First-principles data

With r2SCAN+rVV10, we obtain for a Ge$_\text{Sn}$ center in monoclinic Sr$_2$SnF$_8$ [C2/m, monoclinic] (substituted fraction x = 1/4) (remark: doubtful: it includes the strain energy of another functional's geometry) a substitution energy of 0.25 eV.